Calculated properties

Si migration along O-Si⁴⁺-O at the Si(001)/SiO2 interface (model A, around site 18, Si-O-Si angles 144° and 154°); HSE06 (VASP, on relaxed structures, cutoff ev: 600, fock grid: Normal, force limit: 0.02, mesh: 3); Em: 2.00 eV
substitutional B on Si site 5 (1 Ti and 4 Si neighbours) in plane 1 of the a-Ti0.50Si0.50/Si contact (wide sample 6); r²SCAN (VASP, relaxed, k points: 3); segregation energy ΔE_seg vs. bulk: -0.57 eV; n-SBH change: 0.069 eV; ΔV on dopant incorporation: -10.6 Å³
Si-segregated Σ13(134) rhodium grain boundary (interstitial position 1); r²SCAN (our DFT code, on a learned potential's structure); area-specific resistance: 0.506 fΩ m²
Σ11(113) grain boundary in Cu with substitutional S at the loose site; r²SCAN (our DFT code, on a learned potential's structure, mesh ang: 32); segregation energy per point defect: -0.22 eV; EGB: 0.0300 J/m²
O-covered Re–Ir–Re(0001) surface under a strain of +6%; HSE06 (our DFT code, free layers: 4, k points: 12, layers: 7); differential adsorption energy of oxygen on going from 1/2 to 1 monolayer: -3.39 eV
(31-40) ruthenium grain boundary with oxygen atoms occupying interstices 1 and 2; r²SCAN (our DFT code, on a learned potential's structure, mesh ang: 32); segregation energy per point defect: -1.54 eV; EGB: 0.8 J/m²
Sn-for-Ge substitution at site 4 in plane 2 of the a-Ti0.33(Si,Ge)0.67-on-Si0.5Ge0.5 contact (coordination 1 Ti + 3 Ge + 1 Si, sample 4); r²SCAN (our DFT code, on VASP's structure, k points: 4); segregation energy ΔE_seg vs. bulk: 0.01 eV; n-SBH change: -0.01 eV
O-to-O hopping of phosphorus across Si⁴⁺ in glassy SiO2 (model A, around site 79, ∠SiOSi = 137° and 138°); HSE06 (VASP, on relaxed structures, test path: True); Em: 1.47 eV
O/Pt(111) at +5% strain; BEEF-vdW (VASP); adsorption energy of atomic oxygen at 1/4 monolayer coverage: -1.43 eV; Δφ(θ = 1/4 ML): 0.22 eV
Σ13(320) grain boundary in Cu (second structure) with O at interstitial site 1; DFT-r2SCAN; segregation energy per point defect: -0.94 eV; EGB: 0.57 J/m²; excess free volume: 0.375 Å
atomic oxygen on the Cu(111) surface; r²SCAN (our DFT code, free layers: 2, k points: 12, layers: 4); differential adsorption energy of oxygen on going from 1/2 to 1 monolayer: 1.07 eV
antimony incorporated interstitially in an amorphous Ti0.50(Si,Ge)0.50 film contacting Si0.5Ge0.5 (site 1 of sample 14, with 1 titanium, 4 germanium and 5 silicon neighbors); HSE06 + spin-orbit coupling; segregation energy ΔE_seg vs. bulk: 1.50 eV; n-SBH change: 0.374 eV
the insertion of SiF2 into H3Si-NH2; CCSD(T) at the basis limit; E_bind of the complex: 49.07 kJ/mol; ΔE‡ for insertion: 25.14 kJ/mol; overall reaction energy: -158.20 kJ/mol
B hop across Si-O-Si unit no. 1 (119°), along Si(IV)-O-Si(IV), in SiO2 glass (model A); DFT-HSE06; Em: 0.9 eV
O/Ru(0001) at +3% strain; BEEF-vdW (VASP, free layers: 2, k points: 12, layers: 4); adsorption energy of atomic oxygen at 1/4 monolayer coverage: -2.88 eV
chemisorbed O on 1 ML Pt/Ir(111) after dosing 30 L of O2 at 400 K; kinetic Monte Carlo on BEEF-vdW (VASP); oxygen coverage: 0.00 ML
Sn-on-Si defect in atomic layer 5 (site 1, next to 4 Si atoms) of the Si/amorphous Mo0.33Si0.67 junction, sample 3; r²SCAN (VASP, relaxed); segregation energy ΔE_seg vs. bulk: 0.07 eV; n-SBH change: -0.021 eV; ΔV on dopant incorporation: 7.35 Å³
P substituting for Ge in the amorphous Ti0.50(Si,Ge)0.50 contact film on Si0.5Ge0.5 (site 6 with 5 Ti, 1 Ge and 1 Si neighbors, wide sample 4); HSE06 (VASP, unrelaxed, spin: True); segregation energy ΔE_seg vs. bulk: -1.09 eV; n-SBH change: -0.003 eV
O2 on a one-atom-thick Rh overlayer on Ru(0001) in the presence of 1/4 ML of O adatoms; HSE06 (VASP, layers: 4); O2 dissociation barrier: 0.00 eV; ΔE for dissociative adsorption of O2: -1.81 eV; WF before O2 adsorption: 5.76 eV
Ga hopping along Si⁰-Si³⁺-O at a Si(110)/SiO2 interface, model E (entry 2: Si-Si 2.30 Å, Si-O-Si 121°) with charge +1; HSE06 (CP2K, on relaxed structures, arrangements: 3); form. energy (ref. atom in c-Si and same-charge host): -0.77 eV
oxygen on a monolayer of Tc on Ru on Ir(111); RPA (VASP); adsorption energy of atomic oxygen at 1/4 monolayer coverage: -3.57 eV; incremental adsorption energy of O from 1/4 to 1/2 ML coverage: -3.38 eV
As substituting for Ge in plane 3 (site 2, 3 Ge and 1 Si neighbors) at the a-Ni0.50(Si,Ge)0.50/Si0.5Ge0.5 interface, sample 3; r²SCAN (VASP, unrelaxed, k points: 4); segregation energy ΔE_seg vs. bulk: -0.75 eV; n-SBH change: -0.390 eV
Al-doped a-Ti0.62(Si,Ge)0.38/Si0.5Ge0.5 interface (sample 4, dopant on Si site 4 of the film, next to 6 Ti, 2 Ge and 2 Si); r²SCAN (VASP, relaxed, k points: 4); segregation energy ΔE_seg vs. bulk: -0.23 eV; n-SBH change: -0.02 eV; ΔV on dopant incorporation: 1.04 Å³
O adsorbed on monolayer Ir on Pd(111) under +4% strain; the mean of r²SCAN and BEEF-vdW; differential adsorption energy of oxygen on going from 1/2 to 1 monolayer: -1.21 eV; E(swapped) − E(unswapped) for the top two layers under oxygen: 0.13 eV/atom